Computed values

unsupported (001) nanosheet comprising 6 cationic layers of m-ZrO2 (P21/c), 2×1 cell, bare, Ta–N codoped (1 Ta for Zr, 1 N for O) per 54 Å² cell, dopants in the second cation layer | PBEsol on r2SCAN+rVV10 geometries (remark: not checked against measurements) | Ta incorporation energy (source: monoclinic TaON, sink: monoclinic ZrO2) 0.464 eV per Ta | change in E_vac(dopant side) − E_vac(far side) due to doping 0.24 eV
a free-standing (100) film of 6 cation layers cut from polar orthorhombic (Pca21) Hf0.5Zr0.5O2, polar axis c, Hf and Zr in alternate planes, 1×2 cell, bare, doped with 1 Ta for Hf and 1 N for O per 51 Å² cell, dopants in the outermost cation layer at the face with the lower vacuum level before doping | PBEsol on r2SCAN+rVV10 geometries (remark: not checked against measurements; the doped film is only metastable) | Ta incorporation energy (source: monoclinic TaON, sink: monoclinic HfO2) -0.107 eV per Ta | doping-induced change in the vacuum-level step (face with the higher undoped vacuum level minus face with the lower) 0.23 eV